First-principles data

In4Ga2P3As3 in Pm, zinc atom occupying a gallium lattice site (next to 1 As and 3 P), 1 in 4 by r2SCAN => ΔE_sub 0.67 eV
PdAu2Sn4 in C2/m, (110) slab, 11.7 Å film by PBEsol (remark: doubtful: this method may have relaxed the cell to another structure than the given one) => E_vac − E_F 4.41 eV
Ag2Al in P4/nmm, (100) slab, 5.7 Å film by EAM (force field) => surface energy σ 0.97 J/m^2
Fe4PtNi3 in P4/mmm, zinc atom occupying a nickel lattice site (site 1 of 3), 1 in 12 by r2SCAN => ΔE_sub 0.28 eV